Crystal & Space group & Theory & Magnetic moment [μB/atom] \\
\hline
CrCo$_{2}$BSi & Cmcm & PBE & 0.00 \\